Simulation summary

| Crystal | Space group | Case | Functional | Remark | Result |
|---|---|---|---|---|---|
| In4Al2N3As3 | P3m1 | on the lattice of In4Ga2N3As3 | TM | - | density of states within about 0.4 eV of the Fermi level 0.128 states/eV per atom |
| Be2Ag4SiGeS8 | Amm2 | - | r2SCAN | doubtful | hole mass (harmonic mean over directions) 0.591 m_e |
| Cu2PbSr3O6 | P-1 | 39% unlike-species pairs, P-1 ordering | PBEsol | - | density 6.690 g/cm³; mean distance to the nearest neighbour 2.121 Å; lattice constant a 6.805 Å; lattice constant b 6.992 Å; lattice constant c 7.837 Å |
| Nb | - | under biaxial strain of -1.6% in the (110) plane | optB88-vdW | - | density of states within about 0.2 eV of the Fermi level 1.587 states/eV per atom; mean Fermi velocity 5.416 10⁵ m/s; energy relative to the unstrained cell 3.770 meV/atom; mean in-plane stress, positive in tension -1.865 GPa |
| AuCs2H5 | I4mm | -3% biaxial strain parallel to (001), zero out-of-plane strain | HSE06 | - | computed smallest direct gap 2.208 eV; hole mass (harmonic mean over directions) 1.284 m_e; energy relative to the unstrained cell 3.459 meV/atom; mean in-plane stress, positive in tension -0.833 GPa |
| Zr2MgCaO6 | Pmn21 | - | rigid-ion Morse (force field) | - | lowest optical phonon at the zone centre (negative if imaginary) -32.79 cm⁻¹ |
| B2Al3N4P | I-4m2 | - | GW (G0W0 from HSE06) | - | computed band gap 2.61 eV |
| RuZr4Si4 | C2/m | under +1.2% shear between [010] and [001] | PET-OMat-S (machine-learned potential) | - | energy relative to the unstrained cell 1.045 meV/atom; shear stress 1.587 GPa |